First-principles data

Crystal, Symmetry, System, Functional, Remark, Result
diamond cubic Si, Fd-3m, "Sb on Si's site next to Se on Si's site, charge 0, spin 1/2, about C3v symmetry, nucleus: Si with 4 Si at 2.36 Å, 4.46 Å from the atom with the most spin, mean of 3 alike", HSE06, probably depends on the cell's size; the isotropic part lacks core polarization, ²⁹Si isotropic hyperfine coupling constant -14.6 MHz; anisotropic ²⁹Si hyperfine constant b (A∥ = a + 2b) 0.09 MHz
monoclinic (P21/c) ZrO2 with Ce on 12.5% of the cation sites, -, "clamped to the polar phase's (111) plane at +2% biaxial strain, in its own lowest orientation, one quasi-random Zr28Ce4O64 cell", LDA, not checked against measurements, relative energy (polar Pca2_1 film = 0) 4.9 meV per formula unit
amorphous In-Ga oxide (In:Ga = 1:5), -, "O atom (neighbours Ga at 1.88 Å (which has 4 O), Ga at 1.89 Å (4 O), Ga at 1.98 Å (4 O); 2.21 Å from the defect) at an O vacancy (charge +2; the missing O was bonded to 1 In and 2 Ga; nearest metals Ga at 2.1 Å, Ga at 2.4 Å, In at 2.5 Å, Ga at 3.6 Å and Ga at 3.6 Å)", HSE06 ΔSCF on r2SCAN geometries, "not checked against measurements; a learned potential made the glass; includes a lasting rearrangement of the glass; without the cell's charged background, about 0.2 eV higher per unit of positive charge", O 1s core-level shift (CLS) from the mean O binding energy in the pristine film 1.09 eV
the reaction N2H4* → 2 NH2* on Ru(10-15) precovered with 8.9 NH per nm², -, 1.35 nm² cell, harmonic transition-state theory on rev-vdW-DF2, "this method missed its lab check on clean surfaces' barriers; the layer rearranges into a higher form than its reference, and a lower one may exist; any barrier to entering the layer is left out", decadic logarithm of the reactive sticking coefficient at 300 °C in the absence of blocking by the layer -0.2